Relaxed structures from a DFT study of vanadium (V, which isn't a vacancy) on Ga's site in Ga3AlP4 (P-43m)

They can include metastable forms and reference structures, such as a clean host or a free molecule. Learned potentials proposed many of the starting structures, and made any amorphous part.

A periodic cell (Al6Ga17P24V, charge -4, net moment 4 μB), relaxed in DD-RSH-CAM:
48
Lattice="-5.4595 -5.4595 5.4595 -5.4595 5.4595 5.4595 -5.4595 0 -10.9189" pbc="T T T"
P -6.802 -1.336 -9.55
P -9.566 -1.382 -6.81
P -6.939 1.298 -6.687
Al -10.892 -5.437 -5.464
Ga -8.136 -2.759 -5.495
Al -5.465 -0.002 -5.437
Ga -8.247 2.718 -5.416
P -9.495 -4.082 -4.172
P -6.801 -1.385 -4.085
P -9.581 1.346 -4.067
V -10.966 -2.865 -2.681
Ga -8.183 -0.017 -2.709
Ga -2.732 -0.003 -2.73
Ga -10.918 2.714 -2.727
P -9.54 -1.369 -1.361
P -12.253 1.339 -1.388
P -6.81 1.381 -1.368
P -9.562 4.127 -1.377
P -4.099 -1.347 -1.348
Ga -8.179 -2.688 -0.002
Al -10.883 -0.014 -0.018
Al -5.458 0.013 0
Ga -8.198 2.754 -0.018
P -9.545 -4.091 1.35
P -12.27 -1.364 1.344
P -6.794 -1.339 1.378
P -9.556 1.37 1.356
P -4.086 1.364 1.35
P -6.82 4.115 1.354
Ga -10.912 -2.716 2.711
Ga -5.462 -2.73 2.744
Ga -13.642 0.026 2.688
Ga -8.183 0.009 2.729
Ga -2.749 -0.001 2.749
Ga -10.913 2.722 2.748
Ga -5.456 2.733 2.713
P -6.828 -4.102 4.105
P -9.578 -1.336 4.083
P -12.285 1.356 4.108
P -6.808 1.375 4.096
P -4.106 4.094 4.087
Ga -8.185 -2.691 5.451
Al -10.918 0.009 5.459
Al -5.472 -0.005 5.462
Ga -8.168 2.752 5.471
P -6.807 -1.369 6.792
P -9.557 1.375 6.82
Ga -8.171 -0.021 8.149

A periodic cell (Al6Ga17P24V, charge -3, net moment 3 μB), relaxed in DD-RSH-CAM:
48
Lattice="-5.4595 -5.4595 5.4595 -5.4595 5.4595 5.4595 -5.4595 0 -10.9189" pbc="T T T"
P -6.798 -1.344 -9.553
P -6.927 1.275 -6.692
Ga -8.154 -2.775 -5.48
Al -5.462 -0.01 -5.423
Ga -8.232 2.699 -5.429
P -9.511 -4.098 -4.161
P -6.806 -1.393 -4.078
P -9.576 1.353 -4.075
V -10.972 -2.84 -2.677
Ga -5.459 -2.735 -2.708
Ga -8.18 -0.006 -2.71
Ga -2.733 -0.013 -2.73
Ga -10.921 2.7 -2.725
P -9.534 -1.354 -1.353
P -12.263 1.346 -1.375
P -6.813 1.384 -1.367
P -9.563 4.118 -1.377
P -4.102 -1.344 -1.349
Ga -8.186 -2.683 -0.002
Al -16.353 0.017 -0.016
Al -10.883 -0.003 -0.006
Al -5.46 0.007 0
Ga -8.2 2.761 -0.015
P -12.271 -1.367 1.346
P -4.081 1.362 1.347
P -9.545 -4.092 1.353
P -6.798 -1.336 1.379
P -9.552 1.373 1.361
P -6.82 4.118 1.356
Ga -10.914 -2.709 2.71
Ga -5.462 -2.726 2.743
Ga -13.642 0.025 2.693
Ga -8.183 -0.001 2.731
Ga -2.75 -0.004 2.744
Ga -5.448 2.74 2.71
P -6.827 -4.104 4.102
P -4.105 -1.388 4.104
P -9.577 -1.334 4.083
P -12.289 1.353 4.112
P -6.808 1.382 4.088
P -4.097 4.089 4.08
Al -5.471 0.007 5.446
Ga -8.178 -2.685 5.452
Al -10.917 0.002 5.461
Ga -8.166 2.76 5.466
P -6.807 -1.353 6.778
P -9.553 1.378 6.818
Ga -8.172 -0.011 8.148
